- B3 aluminum antimonide: GW (G₀W₀@PBEsol) calculated band-gap energy 1.59 eV [experiment: band gap 1.62 eV (cubic, 298 K)]
- ZrSSe (P-3m1), sheet, 1 layer: rev-vdW-DF2 cleavage energy E_cl 0.32 J m-2